intermetallic Ni6ZnPb (space group P-6m2) | MACE-MPA-0 (machine-learned potential) | Voigt–Reuss–Hill shear modulus: 55.37 GPa | Hill Young's modulus EH: 147.8 GPa | elastic stiffness coefficient c11: 217.5 GPa | elastic stiffness coefficient c12: 117.6 GPa | elastic stiffness coefficient c13: 103.7 GPa | elastic stiffness coefficient c33: 261.7 GPa
CuSiP2 (space group Ima2) | MACE-MPA-0 (machine-learned potential) | Voigt–Reuss–Hill shear modulus: 24.39 GPa | Hill Young's modulus EH: 67.12 GPa | νH: 0.376 | isotropic aggregate VP: 5.885 km/s | vt (polycrystal): 2.622 km/s | Debye temperature ΘD from the average sound velocity: 336.3 K
intermetallic V6AlSn (space group P-3) | PET-MAD-S 1.6 (machine-learned potential) | Voigt–Reuss–Hill shear modulus: 39.58 GPa | Hill Young's modulus EH: 109.4 GPa | frequency of the highest optical mode at Γ in the computed cell: 386.5 1/cm | relative energy vs. Pm-3 ordering: -7.603 meV atom⁻¹ | νH: 0.382 | isotropic aggregate VP: 5.661 km/s
intermetallic Nb3Cr2Mo4 (space group P-3m1) | MACE-MPA-0 (machine-learned potential) | Voigt–Reuss–Hill shear modulus: 71.98 GPa | Hill Young's modulus EH: 198.1 GPa | elastic stiffness coefficient c11: 353.8 GPa | elastic stiffness coefficient c12: 196.9 GPa | elastic stiffness coefficient c13: 238.7 GPa | elastic stiffness coefficient c33: 338.1 GPa
NbSiC2 (space group R3m) | PET-OMat-S (machine-learned potential) | Voigt–Reuss–Hill shear modulus: 78.37 GPa | Hill Young's modulus EH: 205.9 GPa | elastic stiffness coefficient c11: 324.9 GPa | elastic stiffness coefficient c12: 107.8 GPa | elastic stiffness coefficient c13: 103.6 GPa | elastic stiffness coefficient c33: 383.0 GPa
InAlO3 (indium aluminum oxide) (space group R3c), constrained to the BiAlO3 lattice | DFT-r2SCAN | Voigt–Reuss–Hill shear modulus: 81.54 GPa | Hill Young's modulus EH: 201.4 GPa | elastic stiffness coefficient c11: 285.7 GPa | elastic stiffness coefficient c12: 100.6 GPa | elastic stiffness coefficient c13: 45.28 GPa | elastic stiffness coefficient c33: 212.7 GPa
intermetallic CaRh5 (space group P6/mmm) | PET-OMat-S (machine-learned potential) | Voigt–Reuss–Hill shear modulus: 63.70 GPa | Hill Young's modulus EH: 167.9 GPa | elastic stiffness coefficient c11: 225.8 GPa | elastic stiffness coefficient c12: 103.5 GPa | elastic stiffness coefficient c13: 100.4 GPa | elastic stiffness coefficient c33: 347.1 GPa
MgSn3N4 (magnesium tin nitride) (space group I4/mmm) | MACE-MPA-0 (machine-learned potential) | Voigt–Reuss–Hill shear modulus: 53.02 GPa | Hill Young's modulus EH: 139.9 GPa | elastic stiffness coefficient c11: 200.3 GPa | elastic stiffness coefficient c12: 98.88 GPa | elastic stiffness coefficient c13: 94.23 GPa | elastic stiffness coefficient c33: 184.7 GPa
In2AlBSb4 (space group Amm2) | PET-MAD-S 1.6 (machine-learned potential) | Voigt–Reuss–Hill shear modulus: 26.85 GPa | Hill Young's modulus EH: 68.79 GPa | νH: 0.281 | Vickers hardness (empirical model): 4.054 GPa | isotropic aggregate VP: 4.026 km/s | vt (polycrystal): 2.221 km/s
intermetallic Fe4Ni3Pt2 (space group Imm2) | EAM (force field) | Voigt–Reuss–Hill shear modulus: 50.16 GPa | Hill Young's modulus EH: 137.4 GPa | νH: 0.369 | isotropic aggregate VP: 4.386 km/s | vt (polycrystal): 1.998 km/s | Debye temperature ΘD from the average sound velocity: 296.3 K
ordered Ga0.25Al0.75Sb0.25P0.25As0.5 (space group Imm2), Imm2 configuration, 100% heteroatomic pairs | PET-MAD-S 1.6+D3(BJ) (machine-learned potential) | Voigt–Reuss–Hill shear modulus: 38.52 GPa | Hill Young's modulus EH: 96.79 GPa | frequency of the highest optical mode at Γ in the computed cell: 387.4 1/cm | relative energy vs. Amm2 ordering: 11.81 meV atom⁻¹ | νH: 0.256 | Vickers hardness (empirical model): 5.817 GPa
intermetallic Fe2PtCu8 (space group C2/m) | EAM (force field) | Voigt–Reuss–Hill shear modulus: 47.38 GPa | Hill Young's modulus EH: 123.8 GPa | νH: 0.307 | isotropic aggregate VP: 4.036 km/s | vt (polycrystal): 2.131 km/s | Debye temperature ΘD from the average sound velocity: 311.6 K